First-principles data

## MgCu2SiSe4 in Pmn21, +2.4% uniaxial strain along [010]
PBEsol results
remark: doubtful
static relative permittivity: 10.4

## CdZn3Se3Te in Cm, +3% uniaxial strain along [001], other dimensions held
PBEsol results
lowest ω<sub>opt</sub>(Γ) (< 0 if imaginary): 32.15 cm^-1